HISS gives interstitial O in the HfO2/Si(001) interface region (0.6 Å into the Si from interface 2, the lower (001) face of Si against HfO2, bonded to 2 Si at charge 0, bonded to 1 Hf + 1 Si at charge -2) (remark: one site in one model; shallow levels aren't counted) a stable charge across the gap of Si of 0.00 e.
r²SCAN gives a vacant O site with Cl introduced at the defect near the boundary between HfSiO4 and (001)-oriented Si (0.4 Å into the amorphous HfSiO4 from interface 1, the upper (001) face of Si against HfSiO4) (remark: one site in one model; shallow levels aren't counted) a stable charge across the gap of Si of 1 e.
HISS gives a regular Si-Si bond with added H and Cl near the interface of nitrided SiO2 on Si(001) (1.2 Å into the Si from interface 1) (remark: one site in one model; shallow levels aren't counted) a stable charge across the gap of Si of 0.00 e.
HSE predicts that a complex of hydrogen with silicon-site indium close to where Si4O5N2 meets (001)-oriented Si (3.4 Å into the Si from interface 1) (remark: one site in one model; shallow levels aren't counted) has a stable charge across the gap of Si of 0.00 e.
r²SCAN predicts that oxygen vacancy (V_O) in the vicinity of the Si2N2O/Si(001) interface (2.3 Å into the amorphous Si2N2O from interface 1, at a site bonded to 2 Si) (remark: one site in one model; shallow levels aren't counted) has a stable charge across the gap of Si of 0.00 e.
TASK gives near-interface V_O in an Al2O3/SiO2/Si(001) heterostructure (0.0 Å into the amorphous SiO2 from interface 4, the lower (001) face of Si against SiO2, at a site bonded to 2 Si) (remark: one site in one model; shallow levels aren't counted) a stable charge across the gap of Si of 0.00 e.
TASK gives interstitial O in the Al2O3/Si(001) interface region (0.6 Å into the Si from interface 2, the lower (001) face of Si against Al2O3, bonded to 2 Si at charge 0, bonded to 2 Al at charge -2) (remark: one site in one model; shallow levels aren't counted) a stable charge across the gap of Si of 0.00 e.